Computed values

r2SCAN predicts that Zn2SnO4 (P4122) doped with H on 1.56% of the O sites (7.7×10²⁰ cm⁻³) (ordered neutral dopants, site coordinated by 3 Zn + 1 Sn, undoped-host r2SCAN lattice, point symmetry 1, no SOC) (remark: not checked against measurements) has a shift of the valence band edge on doping (aligned at the host's cores) of -0.018 eV, a spectral weight kept by the valence band edge of 94 %, a share of the valence band edge on H of 0.0 %, a shift of the conduction band edge on doping (aligned at the host's cores) of 0.113 eV, a spectral weight kept by the conduction band edge of 96 % and a share of the conduction band edge on H of 1.4 %.
r2SCAN predicts that ZnO (space group P63mc) with 1.39% Y occupancy of the Zn sites (5.9×10²⁰ Y atoms per cm³) (neutral dopants on a regular lattice, r2SCAN cell of the dopant-free crystal, SOC off) (remark: not checked against measurements) has a shift of the valence band edge on doping (aligned at the host's cores) of -0.015 eV, a spectral weight kept by the valence band edge of 96 %, a share of the valence band edge on Y of 0.0 %, a shift of the conduction band edge on doping (aligned at the host's cores) of 0.008 eV, a spectral weight kept by the conduction band edge of 98 % and a share of the conduction band edge on Y of 0.9 %.
TASK on r2SCAN geometries gives GaN (space group P63mc) with 1.39% B occupancy of the Ga sites (6.1×10²⁰ B atoms per cm³) (neutral dopants on a regular lattice, r2SCAN cell of the dopant-free crystal, SOC off) (remark: not checked against measurements) a shift of the valence band edge on doping (aligned at the host's cores) of 0.009 eV, a spectral weight kept by the valence band edge of 98 %, a share of the valence band edge on B of 0.1 %, a shift of the conduction band edge on doping (aligned at the host's cores) of -0.018 eV, a spectral weight kept by the conduction band edge of 99 % and a share of the conduction band edge on B of 0.4 %.
HSE06 on r2SCAN geometries gives Zn2SnO4 (P4122) with Ta on 25% of the Sn sites (3.1×10²¹ cm⁻³) (periodic array of neutral dopants, at the undoped r2SCAN lattice, no spin-orbit coupling) (remark: not checked against measurements) a shift of the valence band edge on doping (aligned at the host's cores) of -0.123 eV, a spectral weight kept by the valence band edge of 95 %, a share of the valence band edge on Ta of 0.4 %, a shift of the conduction band edge on doping (aligned at the host's cores) of -0.085 eV, a spectral weight kept by the conduction band edge of 94 % and a share of the conduction band edge on Ta of 1.7 %.
r2SCAN gives InGaZnO4 (R3m) with Pb on 25% of the Zn sites (3.1×10²¹ cm⁻³) (crystal with Ga and Zn in separate layers, periodic array of neutral dopants, at the undoped r2SCAN lattice, site symmetry m, no spin-orbit coupling) (remark: not checked against measurements; the host is distorted throughout the cell) a shift of the valence band edge on doping (aligned at the host's cores) of -0.303 eV, a spectral weight kept by the valence band edge of 78 % and a share of the valence band edge on Pb of 1.0 %.
r2SCAN predicts that the P-4m2 phase of GaAlAs2 with cadmium substituted for 3.12% of its gallium atoms (3.4×10²⁰ dopants per cm³) (ordered alloy, neutral dopants in a periodic supercell, undoped r2SCAN lattice parameters, without SOC) (remark: not checked against measurements) has a shift of the valence band edge on doping (aligned at the host's cores) of 0.082 eV, a spectral weight kept by the valence band edge of 86 %, a share of the valence band edge on Cd of 3.3 %, a shift of the conduction band edge on doping (aligned at the host's cores) of 0.042 eV, a spectral weight kept by the conduction band edge of 96 % and a share of the conduction band edge on Cd of 0.2 %.
r2SCAN gives InSb (F-43m) at a substitutional Bi doping level of 9.0×10²⁰ cm⁻³ (Sb-site dopant fraction x = 6.25%) (regular array of uncharged dopant atoms, r2SCAN+rVV10-optimized cell of the undoped host, spin-orbit effects omitted) (remark: not checked against measurements) a shift of the valence band edge on doping (aligned at the host's cores) of 0.030 eV, a spectral weight kept by the valence band edge of 99 %, a share of the valence band edge on Bi of 5.1 %, a shift of the conduction band edge on doping (aligned at the host's cores) of -0.049 eV, a spectral weight kept by the conduction band edge of 99 % and a share of the conduction band edge on Bi of 2.6 %.
TASK on r2SCAN geometries gives InAlP2, P-4m2 phase, with 1.56% of P replaced by S (3.4 × 10^20 cm^-3) (ordered alloy, neutral dopants in a periodic supercell, undoped r2SCAN lattice parameters, without SOC) (remark: not checked against measurements) a shift of the valence band edge on doping (aligned at the host's cores) of -0.024 eV, a spectral weight kept by the valence band edge of 97 %, a share of the valence band edge on S of 0.3 %, a shift of the conduction band edge on doping (aligned at the host's cores) of -0.048 eV, a spectral weight kept by the conduction band edge of 78 % and a share of the conduction band edge on S of 2.7 %.
TASK on r2SCAN geometries gives ZnO (space group P63mc) with 1.39% Pb occupancy of the Zn sites (5.9×10²⁰ Pb atoms per cm³) (neutral dopants on a regular lattice, r2SCAN cell of the dopant-free crystal, SOC off) (remark: not checked against measurements) a shift of the valence band edge on doping (aligned at the host's cores) of 0.007 eV, a spectral weight kept by the valence band edge of 97 %, a share of the valence band edge on Pb of 0.0 %, a shift of the conduction band edge on doping (aligned at the host's cores) of 0.209 eV, a spectral weight kept by the conduction band edge of 83 % and a share of the conduction band edge on Pb of 4.3 %.
TASK on r2SCAN+rVV10 geometries predicts that 2H-MoTe2 (P63/mmc) substitutionally doped with arsenic to 4.1×10²⁰ cm⁻³ (1.56% of the tellurium sites) (layered bulk crystal, periodic neutral dopants, pristine r2SCAN+rVV10 cell, no SOC) (remark: not checked against measurements) has a shift of the valence band edge on doping (aligned at the host's cores) of 0.088 eV, a spectral weight kept by the valence band edge of 85 %, a share of the valence band edge on As of 3.7 %, a spin splitting of the valence band edge (minority minus majority) of 0.041 eV, a shift of the conduction band edge on doping (aligned at the host's cores) of 0.023 eV and a spectral weight kept by the conduction band edge of 98 %.
LAK on r2SCAN geometries gives AlAs (F-43m) at a substitutional Te doping level of 3.4×10²⁰ cm⁻³ (As-site dopant fraction x = 1.56%) (neutral dopants on a regular lattice, r2SCAN cell of the dopant-free crystal, SOC off) (remark: not checked against measurements) a shift of the valence band edge on doping (aligned at the host's cores) of -0.022 eV, a spectral weight kept by the valence band edge of 99 %, a share of the valence band edge on Te of 1.0 %, a shift of the conduction band edge on doping (aligned at the host's cores) of -0.029 eV, a spectral weight kept by the conduction band edge of 99 % and a share of the conduction band edge on Te of 1.7 %.
TASK on r2SCAN geometries gives AlP (F-43m) with a substitutional oxygen concentration of 1.5×10²¹ cm⁻³ (6.25% of the phosphorus sublattice) (neutral dopants in a periodic supercell, lattice constants fixed at the undoped r2SCAN values, 3m site symmetry, without SOC) (remark: not checked against measurements) a shift of the valence band edge on doping (aligned at the host's cores) of -0.042 eV, a spectral weight kept by the valence band edge of 83 %, a share of the valence band edge on O of 0.9 %, a spin splitting of the valence band edge (minority minus majority) of 0.022 eV, a shift of the conduction band edge on doping (aligned at the host's cores) of 0.060 eV and a spectral weight kept by the conduction band edge of 84 %.